Q: What does PBE give for Co₆TiGe₃Si₃ (P3m1) ((0001) biaxial strain, ε_∥ = -3%, ε_⊥ = 0)?
A: The average nearest-neighbor distance is 2.371 Å, the minimum first-shell coordination distance d_min of Si is 2.328 Å and the maximum first-shell bond length around silicon is 2.519 Å.

Q: What does PBE give for MoZrN₂ (R3̄m) ((101̄0) biaxial strain, ε_∥ = +1.5%, ε_⊥ = 0)?
A: The average nearest-neighbor distance is 2.240 Å, the minimum first-shell coordination distance d_min of Zr is 2.247 Å and the maximum first-shell bond length around zirconium is 2.264 Å.

Q: What does PBE+D3(BJ) give for ordered W₀.₅Mo₀.₅Se₀.₇₅Te₁.₂₅ (Pm) (+1.12% shear deformation between [100] and [010])?
A: The average nearest-neighbor distance is 2.655 Å, the minimum first-shell coordination distance d_min of Mo is 2.518 Å and the maximum first-shell bond length around molybdenum is 2.849 Å.

Task: estimate the rev-vdW-DF2 result for orthorhombic germanium monosulfide (Pnma) ((100) biaxial strain, ε_∥ = +3%, ε_⊥ = 0).
Answer: average nearest-neighbor distance 2.446 Å, minimum first-shell coordination distance d_min of S 2.446 Å and maximum first-shell bond length around sulfur 2.485 Å

Q: What does r2SCAN+D3(BJ) give for SrCaBr4 (P4/nmm) (on the lattice of SrPbBr4)?
A: The average nearest-neighbor distance is 2.911 Å and the avg. NN distance at the Ca site (5 neighbors) is 2.850 Å.

Q: What does PBEsol give for Bi₂MnCa (I4̄m2) (uniaxial ε_[100] = +4.5%, ε_⊥ = 0)?
A: The average nearest-neighbor distance is 3.042 Å, the minimum first-shell coordination distance d_min of Bi is 2.782 Å and the maximum first-shell bond length around bismuth is 3.467 Å.

Q: What does PBEsol give for Ni₆Ge₂P (P6̄2m) ((0001) biaxial strain, ε_∥ = +2%, ε_⊥ = 0)?
A: The average nearest-neighbor distance is 2.310 Å, the minimum first-shell coordination distance d_min of P is 2.234 Å and the maximum first-shell bond length around phosphorus is 2.376 Å.

Q: What does PBE give for ordered Hf₀.₇₅Zr₀.₂₅O₂ (Amm2) (+3.6% shear deformation between [010] and [100])?
A: The average nearest-neighbor distance is 2.073 Å, the minimum first-shell coordination distance d_min of O is 2.070 Å and the maximum first-shell bond length around oxygen is 2.081 Å.

Task: estimate the rev-vdW-DF2 result for WTiMo2Te8 (Cm) (+1.5% biaxial strain in the (100) plane, other dimensions held).
Answer: average nearest-neighbor distance 2.750 Å, minimum first-shell coordination distance d_min of W 2.752 Å and maximum first-shell bond length around tungsten 2.754 Å

Task: estimate the PBEsol result for InGaPSb (Pmm2) (on the lattice of InGaAsSb).
Answer: average nearest-neighbor distance 2.570 Å and avg. NN distance at the P site (4 neighbors) 2.558 Å

Task: estimate the PBE result for SnSi₂O₆ (C2) (uniaxial ε_[100] = -1.5%, ε_⊥ = 0).
Answer: average nearest-neighbor distance 1.668 Å, minimum first-shell coordination distance d_min of Sn 1.951 Å and maximum first-shell bond length around tin 1.952 Å

Q: What does r2SCAN give for ordered Ba₀.₅Ca₀.₅HfO₃ (I4̄2m) (using the SrCaHf₂O₆ cell parameters)?
A: The average nearest-neighbor distance is 2.163 Å and the avg. NN distance at the Ba site (8 neighbors) is 2.775 Å.

Q: What does PBE give for GeO₂ (germanium dioxide) (I4̄m2) (remark: doubtful)?
A: The average nearest-neighbor distance is 1.780 Å and the avg. NN distance at the Ge site (4 neighbors) is 1.782 Å.

Q: What does r2SCAN give for PbSn₆Si₃ (Cm) (using the Sn₆GeSi₃ cell parameters)?
A: The average nearest-neighbor distance is 2.544 Å and the avg. NN distance at the Pb site (4 neighbors) is 2.741 Å.

Q: What does PBEsol give for a sheet of WSSe (on the lattice of SnSSe)?
A: The average nearest-neighbor distance is 2.524 Å, the vertical distance between the top and bottom atoms is 2.735 Å and the avg. NN distance at the W site (6 neighbors) is 2.549 Å.

Q: What does PBE give for SnEuN₂ (P3m1) ((101̄0) biaxial strain, ε_∥ = -3%, ε_⊥ = 0)?
A: The average nearest-neighbor distance is 2.137 Å, the minimum first-shell coordination distance d_min of Eu is 2.286 Å and the maximum first-shell bond length around europium is 2.446 Å.